Calculated properties

Crystal, Space group, Functional, Remark, Maximum zone-center phonon frequency (no LO-TO splitting) [cm-1]
Ta2AsP, Imm2, PET-MAD-S 1.6 (machine-learned potential), without LO-TO splitting, 372